First-principles data

Calculations on Al1 Ga3 N3 P1 (space group P3m1) with hybrid DFT (HSE06) yield a Debye temperature ΘD from the average sound velocity of 570.3 K.

Calculations on CdIn2HfO6 (space group R3) with DFT-PBEsol yield a Debye temperature ΘD from the average sound velocity of 370.7 K.